Ge2Si [Imm2], [001] axis strained uniaxially by -4.5%; r2SCAN; mean atomic volume 21.3 A^3/atom
K5AuO2Te [P4/mmm]; MACE-MPA-0+D3(BJ) (machine-learned potential); mean atomic volume 29.3 A^3/atom
Rh2PtCu3 [Amm2]; PET-MAD-S 1.6 (machine-learned potential); ΔE_f -0.01 eV per atom
ordered Mg0.5Zn0.5O [Cmmm], (001)-plane biaxial strain: +0.5%; revPBE0; calculated band gap E_g 4.54 eV; vs experiment: Mg0.5Zn0.5O (alloy): band gap 4.5 eV (film, metastable solid solution)
Pt10GaSn [P-1]; r2SCAN; mass density 19.05 g/cm3; average nearest-neighbor distance ⟨d_NN⟩ 2.745 Å; a-axis length 4.793 Å; b lattice parameter 6.314 Å; cell length c 6.878 Å; average distance from Sn to its 12 nearest neighbors 2.816 Å
AgGaSSe [R3m]; rVV10; mean atomic volume 24.8 A^3/atom
InAl2N3 [P3m1], at 3 GPa; r2SCAN (remark: without LO-TO splitting); top zone-centre optical mode 820 1/cm
Ir3NiSi2 [P-4m2]; PBEsol; (ρλ)_ab 7.402 10⁻¹⁶ Ω m²; ρλ figure of merit for c-axis transport 8.537 10⁻¹⁶ Ω m²; Poisson's ratio (Voigt–Reuss–Hill average) 0.363; longitudinal sound velocity v_l (polycrystalline) 5.080 km/s; transverse elastic wave velocity in the polycrystal 2.356 km/s; elastic Debye temperature θ_D 327.3 K
Cs2LiScCl6 [Fm-3m], at 1 GPa; HSE12s; calculated band gap E_g 5.68 eV
sodium carbide [Immm]; HSE06+BSE; ground-state direct-exciton binding energy 1.563 eV; E_opt (first bright exciton) 4.124 eV; n_BSE(589 nm) 1.829
ordered Zn0.25Cd0.75O [Pmmm]; PBEsol; DOS within ~0.2 eV of E_F 0.117 states/eV per atom
Mg2PN3 [Cmc2_1], (100) in-plane biaxial strain of +2%, no out-of-plane cell relaxation; PBEsol; lowest optical phonon frequency at Γ (imaginary shown as negative) 221.5 1/cm; average ε_∞ 4.355; zero-frequency electronic refractive index (directional average) 2.087
Nb3W5 [Im-3m]; PBEsol (remark: without LO-TO splitting); top zone-centre optical mode 264 1/cm
SnSi5 [I-4m2]; PET-OMAD-S (machine-learned potential); elastic constant C44 45.90 GPa; Poisson's ratio (Voigt–Reuss–Hill average) 0.287; Vickers hardness predicted by an empirical model 5.709 GPa; longitudinal sound velocity v_l (polycrystalline) 6.251 km/s; transverse elastic wave velocity in the polycrystal 3.414 km/s; elastic Debye temperature θ_D 403.9 K
TiCu2 [P6/mmm]; EAM (force field); mean atomic volume 14.0 A^3/atom
Zn6MgS6Se [R3m]; HSE06; calculated band gap E_g 2.78 eV
InAl3N3As [R3m]; r2SCAN; mass density 4.541 g/cm3; average nearest-neighbor distance ⟨d_NN⟩ 1.999 Å; a-axis length 3.384 Å; cell length c 34.58 Å; mean bond length between the N site and its 4 nearest neighbours 2.040 Å
Y2SbTe [R3m]; PBEsol; mean atomic volume 28.8 A^3/atom
MnPd5 [P-62m], [1-100]–[11-20] shear strain: +6.75%; PBEsol (remark: not the ground state); average nearest-neighbor distance ⟨d_NN⟩ 2.649 Å; minimum first-shell distance around Mn 2.642 Å; distance from Mn to its farthest first-shell neighbor 2.836 Å
Sc9Hf2Zr [Immm]; BEEF-vdW; calculated band gap E_g 0.00 eV
ordered Ge0.75Si0.25 [P-4m2], [001] axis strained uniaxially by -1.5%; mBJ; calculated band gap E_g 0.83 eV
AuSn2In [P4/mmm]; TPSS (remark: doubtful: it includes the strain energy of another functional's geometry); ΔE_f -0.03 eV per atom
Zr2CoSi2 [Immm], at the lattice parameters of Zr2PdSi2; r²SCAN+rVV10; calculated band gap E_g 0.00 eV
MnAlGe [Pnma], on the lattice of MnAlSi; HSE06; calculated smallest valence-to-conduction band gap at the same k-point 2.148 eV